Task: estimate the PBEsol result for TiNb2MoN4 in P3m1, No. 156.
Answer: lowest zone-center optical phonon frequency (negative if imaginary) 136.1 1/cm

Q: What does r²SCAN give for Al2GeS in I-42d, No. 122?
A: The lowest zone-center optical phonon frequency (negative if imaginary) is 104.2 1/cm.

Q: What does PET-OMat-S (machine-learned potential) give for Cu2HgGeS2Te2 in C2, No. 5?
A: The lowest zone-center optical phonon frequency (negative if imaginary) is 37.66 1/cm.

Task: estimate the PBEsol result for NbTi2SiC4 in P3m1.
Answer: lowest zone-center optical phonon frequency (negative if imaginary) 77.37 1/cm